Calculations on the (100) surface plane of Cu2Ag7 (space group P-1) (9.3-Å-thick slab) with DFT-r2SCAN yield a work function Φ of 4.11 eV. Calculations on a neutral Zr monovacancy in ZrTiO4 (zirconium titanate) (space group I41md) (36-atom supercell) with r2SCAN-L (remark: doubtful: the moment doesn't fit the electron count, so bands are partly filled on this k-mesh) yield a net spin magnetisation per cell of 3.802 μB and a max. atomic spin moment m_s of 0.807 μB. With r2SCAN+SOC, we obtain for Pt2La3Si4 (space group C2/m) a density of states within about 0.4 eV of the Fermi energy of 0.533 states/eV per atom. With r2SCAN+rVV10, we obtain for a neutral Te monovacancy (next to 6 Pb) in SnPb3Se2Te2 (space group P4mm) (32-atom supercell) an average displacement of first-nearest-neighbor atoms away from the defect site of -0.160 Å and a maximum host-atom displacement Δr_max of 0.301 Å. Calculations on the (001) surface plane of Sc2GeTe4 (space group P-1) (12.8-Å-thick slab) with r2SCAN+SOC yield an IP of 5.02 eV. With DFT-PBEsol, we obtain for the (110) surface plane of Rh4MnHf5 (space group P4/mmm) (4.5-Å-thick slab) a surface energy σ of 1.83 J/m2. Calculations on a substitutional Al impurity at the In site in In2PtY6 (space group P-62m) (1/6 substitution) with DFT-HSE06 yield a density of states within about 0.4 eV of the Fermi energy of 0.977 states/eV per atom. Calculations on a neutral Sc vacancy in spinel MgSc2Se4 (space group Fd-3m) (28-atom cell, from the pure elements) with DFT-PBEsol (remark: doubtful: the cell, or its vacuum, may be too small for this result) yield a formation energy E_f of 6.66 eV. With vdW-DF-C09, we obtain for Co2Ag2Cu (space group R3m) (remark: doubtful: it includes the strain energy of another functional's geometry) an enthalpy of formation of 0.39 eV/atom. With MACE-MPA-0 (machine-learned potential), we obtain for a substitutional Cd impurity at the Pd site (next to 4 Hf and 8 Pd) in Pd6HfSc (space group P4/mmm) (1/24 substitution) a substitution energy E_sub of 1.23 eV. Calculations on a substitutional C impurity at the N site (next to 2 Al, 1 Ga and 3 Sc) in AlGa3Sc2N6 (space group C2/m) (1/18 substitution) with DFT-r2SCAN yield a substitution energy E_sub of 4.02 eV. Calculations on the (110) surface plane of Co5Ir4 (space group I4/mmm) (11.0-Å-thick slab) with DFT-HSE06 (remark: doubtful: it includes the strain energy of another functional's geometry) yield a surface energy σ of 1.71 J/m2.